Simulation summary

Task: estimate the HSE result for monoclinic Rb₂LiAgThO₄ (space group Cm) (remark: doubtful: the cell and its end members may not have kept one structure).
Answer: mixing energy relative to Rb₂Li₂ThO₄ and Rb₂Ag₂ThO₄ in the C2/m structure 26.70 meV per atom